Simulation summary

AgMgP<sub>2</sub>O<sub>7</sub> in C2 | r2SCAN and HSE06 | single-crystal elastic constant C46: 16.5 GPa